DFT results

PBE gives Sr2HfTiO6 (P4/mmm) (under an applied pressure of 5 GPa) a lattice constant a of 5.653 Å, a lattice parameter c of 4.030 Å, a density of 6.417 g/cc, a nearest-neighbor distance averaged over all atoms of 2.141 Å, a shortest Hf nearest-neighbour distance of 2.015 Å and a maximum first-shell Hf–neighbour separation r_max of 2.055 Å.
HSE06 predicts that Cd2PI (P3m1) ((0001) plane strained biaxially by -2.4%, remaining dimensions unchanged) has a computed band gap of 0.66 eV.